Calculated properties

harmonic transition-state theory on rev-vdW-DF2 predicts that surface decomposition of AlClI* to AlCl* + I* on the Al termination of Ni₂Al₃(101̄1) (remark: this method missed its lab check on barriers) has a log10 of the forward rate constant in s⁻¹ (200 °C) of 10.8, a log10 of the forward rate constant in s⁻¹ (300 °C) of 11.0, a log10 of the forward rate constant in s⁻¹ (400 °C) of 11.2 and a log10 of the backward rate constant in s⁻¹ (300 °C, per site at unit coverages) of 6.1. r2SCAN+rVV10 predicts that monoclinic (P21/c) ZrO₂ with Se on 1.56% of the anion sites (stress-free, Zr32O63Se cell) has a mean bond length of Se of 2.586 Å. r2SCAN + Kubo-Greenwood on PBEsol geometries gives the amorphous phase of Mo₇₂Si₁₈N₁₀ (melt-quenched, atoms at rest) (remark: this method missed its lab check on glasses; quenched so fast that a real film may be bonded otherwise; a learned potential made the glass) a residual resistivity of 142 μΩ cm. RPBE ΔSCF on r2SCAN+rVV10 geometries gives an N atom (bonded to 2 C and Ta, and to Ti of the surface; one of 2 alike) of intact adsorbed Ta(NtBu)(NEt2)3 on TiSi₂(001) (Strukturbericht C54, clean surface) (coverage 0.64 per nm²) (remark: its lab check passed, but had no case like this; the thin slab distorts; the surface is metastable, as it has a lower form; partly dissociated, with a bond stretched by over 18%; at best metastable, as a reacted form is lower; a bond of the surface opens) a core-level N 1s binding energy (from the Fermi level, calibrated to one measured line) of 398.15 eV. r2SCAN meta-GGA gives an extra Ir atom in amorphous Y2O3 (charge +1, mean over cells) (remark: a learned potential made the glass) a Bader charge of Ir (at the start of migration) of 0.33 e, a net spin moment (at the start of migration) of 0.0 μB, a distance from Ir to its nearest atom (at the start of migration) of 2.01 Å and a strain energy of the glass (at the start of migration) of 1.42 eV. r2SCAN meta-GGA predicts that Ru substituting for Co at the Σ5 (310)[001] symmetric tilt grain boundary in fluorite CoSi₂ (substituting on the most compressed Co site, one solute atom per 0.89 nm²) (remark: not checked against measurements) has a segregation energy from a substitutional site in bulk CoSi2 (negative if bound) of -0.13 eV. optB88-vdW//rev-vdW-DF2 gives HCOOH* decomposition to COOH* + H* over Mo(110) in the presence of coadsorbed ethylcyclopentadienyl (EtCp) at 2.3 nm⁻² (1.75 nm² cell) (remark: the same calculation in rev-vdW-DF2 missed its lab check on clean surfaces' barriers; the barrier may be far too high, as the path may not begin at the reactant's lowest pose) an activation barrier from the adsorbed reactant of 0.51 eV and a reverse activation barrier from the separately adsorbed products of 0.76 eV. r2SCAN meta-GGA gives GeTe in R3m (polar rhombohedral structure, in tension along [10-11], other stresses relaxed) (remark: not checked against measurements; the functionals may not fail in the same way) an engineering tensile strain at the peak stress of 13.8 %. r2SCAN+rVV10 on rev-vdW-DF2 geometries gives an ordered monolayer of the silanetriol C12H28O3Si (O-H* + R-Si(OH)3 → O-Si(OH)2R* + H2O, R = dodecyl) on Si(111), with one OH on each top Si atom (remark: not checked against measurements; the silanes aren't cross-linked; a small difference, which magnifies errors) a reaction energy per added molecule (on going from 3.13 to 3.91 per nm², negative if favourable) of -1.4 eV. r2SCAN on r2SCAN+rVV10 geometries gives a surface O atom (bonded to 2 La, and to Ta of the adsorbate; 0.1 Å above the adsorbate-free surface's top heavy atom) beside the adsorbed product of the step O-H* + Ta(NMe2)5 → O-Ta(NMe2)4* + HNMe2 on hydroxylated (0001) surface of hexagonal La₂O₃ with 10.0 OH groups per nm² (coverage 0.83 per nm²) (remark: one of several forms of this termination; the surface is metastable, as it has a lower form; the product may have lower forms) a Bader charge of O (ground state) of -1.23 e. r2SCAN on HSE06 geometries gives gallium-site technetium in gallium(III) nitride (charge +1, spin 1/2, about Cs symmetry, nucleus: Ga with 4 N at 1.94 to 1.97 Å, 3.28 Å from the atom with the most spin, mean of 2 alike) (remark: the isotropic part lacks core polarization; in a test radical the isotropic part was over 25% off the all-electron value) an isotropic ⁶⁹Ga hyperfine coupling a of 1.57 MHz and an axial ⁶⁹Ga hyperfine coupling b (A∥ = a + 2b) of 1.60 MHz. HSE06-D3(BJ)//r2SCAN+rVV10 gives the etch step (*NH)(*O)SiF2 + HF(g) + NH3(g) → (*NH)SiF3 + *OH + NH3(g) (HF breaking the Si-O back bond, with NH3 as the proton's relay; once the site has reacted with 1 HF) on amorphous Si₂N₂O surface bearing 1.7 NH₂ groups, 3.4 OH groups and 3.4 NH groups per square nanometer (at the Si that starts bonded to F at 1.58, F at 1.60, O at 1.62 and N at 1.68 Å, whose 1.62 Å bond breaks, 1.18 nm² cell) (remark: not checked against measurements; one patch of a glass that a learned potential made; one site of one small amorphous model; the surface is metastable, as it has a lower form) a reaction energy (from the separated reactants to the separated products, at the best site found) of -0.67 eV. HISS + one-dimensional multiphonon theory with HSE06 coupling gives Bᵢ in α-quartz silica (net spin 0 μB at charge +1 and 1 μB at charge 0, in a metastable form at charge 0) (remark: one charge is never the lowest (negative U); from an extrapolated curve; near or past the s-wave limit, so it only shows fast capture; such values missed their lab check badly, and real capture can be far faster) a direct multiphonon capture cross-section at 300 K (electron capture at charge +1) of 2.1e-13 cm². optB88-vdW//rev-vdW-DF2 predicts that H₂ on Co/Si-terminated CoSi(100) in the presence of preadsorbed chlorine (8.5 × 10¹⁴ atoms/cm²) (1.17 nm² cell) (remark: the same calculation in rev-vdW-DF2 missed its lab check on clean surfaces; the surface itself rearranges) has an adsorption energy (negative if bound) of -0.06 eV and a change in adsorption energy from the clean surface (positive if weaker) of 0.53 eV. HSE06 hybrid DFT gives C_O + H near the interface of amorphous HfO₂ on amorphous InGaZnO₄ (6.7 Å into the amorphous InGaZnO4 from interface 1) (remark: one site in one model; this method missed its lab check) an isotropic C-13 hyperfine coupling of the atom with the most spin (charge state 0) of 54.0 MHz. r2SCAN meta-GGA predicts that In_P in zinc-blende indium phosphide (in its lowest form at each charge) has an isotropic principal value of the elastic dipole (positive if it expands the crystal) (charge +1, Fermi level at the valence band top) of 8.6 eV.